{"compound": "CaFe2O4-type Co₂CaO₄", "system": "temperature: 300", "method": "Boltzmann equation in the hybrid HSE06", "average lattice thermal conductivity at 300 K from the Boltzmann transport equation (HSE06) [W/m-K]": 29.86, "smallest eigenvalue of the HSE06 κl tensor at 300 K [W/m-K]": 18.3, "κL,max/κL,min at 300 K (HSE06, BTE)": 2.84, "mean relative phonon linewidth at 300 K (BTE, HSE06) [%]": 0.56, "relative coherence contribution to the lattice thermal conductivity at 300 K (BTE, HSE06) [%]": 1.66}
{"compound": "MgGeTe2", "space_group": "R-3m", "method": "r²SCAN+rVV10", "bulk modulus K [GPa]": 53}
{"compound": "Al₆Au₂Pt", "space_group": "P3̄m1", "method": "r2SCAN", "theoretical E_gap [eV]": 0.00}
{"compound": "ZnCdS₂", "space_group": "Pna2₁", "method": "MPB, on r²SCAN with the gap of HSE06", "minimum wavelength for anomalous GVD in a waveguide [nm]": 735}
{"compound": "In₄MgN₅", "space_group": "I4̄", "system": "wavelength: 633, thickness: 10", "method": "r²SCAN+rVV10", "a* (CIE 1976 L*a*b*)": -2, "CIELAB yellow-blue coordinate b*": -14, "chroma C*": 14, "flat-surface solar absorptance [%]": 74, "light transmittance τv of a layer of thickness 10 nm under daylight illumination [%]": 89, "width of the energy window where the principal components of Re ε differ in sign [eV]": 0.00}
{"compound": "Pb₅As₂", "space_group": "R3̄m", "method": "optB86b-vdW", "net spin moment [μ_B/atom]": 0.00}
{"compound": "Ru₂ScGe₂", "space_group": "I4/mmm", "method": "r2SCAN", "ω_max(Γ) without LO-TO splitting [cm⁻¹]": 305, "lowest optical phonon frequency [cm⁻¹]": 83, "in-phase vibration frequency of Sc and its periodic replicas [cm⁻¹]": 104}
{"compound": "BaMgMo3O8", "space_group": "P63mc", "system": "temperature: 300", "method": "Boltzmann equation in r²SCAN+U", "average lattice thermal conductivity at 300 K from the Boltzmann transport equation with r2SCAN+U [W/m-K]": 8.28, "lattice thermal conductivity along the least conductive direction at 300 K (r2SCAN+U) [W/m-K]": 3.46, "lattice thermal conductivity anisotropy κ_max/κ_min at 300 K (r2SCAN+U)": 3.1, "mean fractional phonon linewidth ⟨Γ/ω⟩ at T = 300 K from r²SCAN+U [%]": 1.5, "proportion of κ_lat due to intermode phonon tunnelling at 300 K (Boltzmann transport, r²SCAN+U) [%]": 3.00}
{"compound": "Li3PS4", "space_group": "Pna21", "method": "r2SCAN", "formation energy from the elements [eV per atom]": -1.07}
{"compound": "IrTaLi₂Te₄", "space_group": "P3̄m1", "system": "spin polarization neglected", "method": "r2SCAN", "formation energy from the elements [eV per atom]": -0.54}
{"compound": "MgO", "space_group": "Fm3̄m", "method": "r²SCAN+rVV10", "bulk modulus K [GPa]": 170, "observed": "bulk modulus 163 GPa (periclase)"}
{"compound": "Ga₃Ge₂As₂", "space_group": "Cm", "method": "PBEsol", "cell volume per atom [Å³ per atom]": 22.8}
{"compound": "AcOF", "space_group": "F4̄3m", "method": "HSE06", "theoretical E_gap [eV]": 5.72}
{"compound": "Cd4SeS3", "space_group": "P-43m", "system": "(100) surface", "method": "r2SCAN", "specific surface energy [J m⁻²]": 0.57}
{"compound": "SnS", "space_group": "P213", "method": "evGW0", "theoretical E_gap [eV]": 2.39, "observed": "SnS (orthorhombic distorted rocksalt): band gap 1.1 eV"}
{"compound": "RhCr₂NaO₈", "space_group": "C2/m", "method": "r²SCAN+U with independent particles and r²SCAN+U's gap", "variation of the optical absorption onset with polarisation [eV]": 0.23, "electronic contribution to the relative permittivity at the independent-particle level": 7.50, "optical absorption coefficient α at 589 nm [per μm]": 26.66, "photovoltaic efficiency limit for an absorber thickness of 30 nm [%]": 11.8}
{"compound": "Zn₃MgO₄", "space_group": "P4̄m2", "system": "temperature: 300, grain: 20", "method": "Boltzmann equation in PET-MAD, on a structure that the potential relaxed and DFT didn't", "average phonon thermal conductivity at 300 K from Boltzmann transport with an ML potential [W/m-K]": 35.21, "largest principal value of the lattice thermal conductivity tensor at 300 K (machine learning interatomic potential, phonon BTE) [W/m-K]": 37.45, "min. principal κL (300 K, BTE, MLIP) [W/m-K]": 30.73, "max/min LTC anisotropy at 300 K (MLIP-BTE)": 1.22, "isotropic average of κl at 300 K in the absence of isotopic disorder (MLFF-based Boltzmann transport calculation) [W/m-K]": 38.25, "average fractional linewidth Γ/ω at T = 300 K from the phonon BTE with an ML potential [%]": 0.77}
{"compound": "Mg4CdS5", "space_group": "P3m1", "method": "HSE06", "theoretical direct band gap [eV]": 3.22}
{"compound": "TbNiGeH2", "space_group": "P63/mmc", "method": "r2SCAN", "ρph(300 K) along the best-conducting direction (r2SCAN) [μΩ-cm]": 10.27, "ratio of the largest to the smallest principal resistivity calculated with r2SCAN": 1.75, "electrical resistivity due to phonon scattering at 77 K, calculated with Ziman's formula and the r2SCAN functional [μΩ-cm]": 2.13, "phonon-limited TCR at 300 K [% per K]": 0.408, "Drude mean free time of electrons at 300 K from the r2SCAN functional [fs]": 15.8, "r2SCAN plasma frequency [eV]": 4.64}
{"compound": "SnHfS₄", "space_group": "P3̄m1", "method": "HSE06+D3", "theoretical direct band gap [eV]": 2.49, "calculated density [g/cm^3]": 5.48}
{"compound": "HgAgPd₂ (110) surface", "space_group": "P4/mmm", "method": "r2SCAN", "WF [eV]": 4.65}
{"compound": "Be9O6N2", "space_group": "P63/mmc", "method": "PBEsol", "formation energy from the elements [eV per atom]": -2.29}
{"compound": "Na4GaAlTa2O10", "space_group": "Pmc21", "method": "HSE06", "theoretical E_gap [eV]": 4.29}
{"compound": "Mo₈O₁₅N", "space_group": "P1", "method": "r2SCAN", "bulk modulus K [GPa]": 260}